Computed values

Mg₃Pb₄S₃Se₄ (R3m, #160), shear strain of +1.12% between the [112̄0] and [0001] directions by HSE06 hybrid DFT => calculated Eg 0.73 eV